crystal, symmetry, method, result
RhPt3Sn2, "Pmc2_1, orthorhombic", r2SCAN meta-GGA, resistivity–mean free path product along the worst axis 32.2 ×10⁻¹⁶ Ω m²
TmAu, Cmcm, r2SCAN meta-GGA, resistivity–mean free path product along the worst axis 16.9 ×10⁻¹⁶ Ω m²
Y5Co2, C2/c, r2SCAN meta-GGA, resistivity–mean free path product along the worst axis 47.8 ×10⁻¹⁶ Ω m²
Ba3Au4In7, "C2/m, monoclinic", r2SCAN meta-GGA, resistivity–mean free path product along the worst axis 32.9 ×10⁻¹⁶ Ω m²
Mg3Ni2PtIn3, "P-62m, hexagonal", r2SCAN meta-GGA, resistivity–mean free path product along the worst axis 17.3 ×10⁻¹⁶ Ω m²
LaPt2Sn2, "P2_1/m, monoclinic", r2SCAN meta-GGA, resistivity–mean free path product along the worst axis 31.4 ×10⁻¹⁶ Ω m²
La2Co3RhAs4, "P-4m2, tetragonal", r2SCAN meta-GGA, resistivity–mean free path product along the worst axis 43.9 ×10⁻¹⁶ Ω m²
KAg2SbBr8, "P-1, triclinic", r2SCAN+rVV10, resistivity–mean free path product along the worst axis 725 ×10⁻¹⁶ Ω m²
UCu2Si2, "I4/mmm, tetragonal", r2SCAN meta-GGA, resistivity–mean free path product along the worst axis 41.0 ×10⁻¹⁶ Ω m²
Zr6FeZn2, "P-62m, hexagonal", r2SCAN meta-GGA, resistivity–mean free path product along the worst axis 22.2 ×10⁻¹⁶ Ω m²; spin polarization of the current -18 %
Sr2MgCu2, "Immm, orthorhombic", r2SCAN meta-GGA, resistivity–mean free path product along the worst axis 26.6 ×10⁻¹⁶ Ω m²; spin polarization of the current -5 %
Cu3MnS4, "Pmn2_1, orthorhombic", r2SCAN meta-GGA, resistivity–mean free path product along the worst axis 58.3 ×10⁻¹⁶ Ω m²; spin polarization of the current 93 %
AgPdSe3, "C2/m, monoclinic", r2SCAN meta-GGA, resistivity–mean free path product along the worst axis 111 ×10⁻¹⁶ Ω m²
Ca3PtIn3Ge2, P-62m, r2SCAN meta-GGA, resistivity–mean free path product along the worst axis 33.5 ×10⁻¹⁶ Ω m²
La6InGa2, Immm, r2SCAN meta-GGA, resistivity–mean free path product along the worst axis 64.1 ×10⁻¹⁶ Ω m²
CrMn6SnN2, "P4/mmm, tetragonal", r2SCAN meta-GGA, resistivity–mean free path product along the worst axis 24.9 ×10⁻¹⁶ Ω m²; spin polarization of the current 26 %
ErNiAl4, Cmcm, r2SCAN meta-GGA, resistivity–mean free path product along the worst axis 34.5 ×10⁻¹⁶ Ω m²
TiIrZn2, Pmmn, r2SCAN meta-GGA, resistivity–mean free path product along the worst axis 21.9 ×10⁻¹⁶ Ω m²
MgPd7Au4, P-1, r2SCAN meta-GGA, resistivity–mean free path product along the worst axis 19.8 ×10⁻¹⁶ Ω m²
MgAu3In, "P2_1/m, monoclinic", r2SCAN meta-GGA, resistivity–mean free path product along the worst axis 20.3 ×10⁻¹⁶ Ω m²
Ba2Bi4Sb, "I4/mmm, tetragonal", r2SCAN+rVV10, resistivity–mean free path product along the worst axis 23.2 ×10⁻¹⁶ Ω m²
FeCo2AuN, "P4/mmm, tetragonal", r2SCAN meta-GGA, resistivity–mean free path product along the worst axis 16.9 ×10⁻¹⁶ Ω m²; spin polarization of the current 10 %
MgHf2Rh4Sn, "R-3m, rhombohedral", r2SCAN meta-GGA, resistivity–mean free path product along the worst axis 15.0 ×10⁻¹⁶ Ω m²; spin polarization of the current 18 %
Ti4Cr2C3As3, C2/c, r2SCAN meta-GGA, resistivity–mean free path product along the worst axis 38.5 ×10⁻¹⁶ Ω m²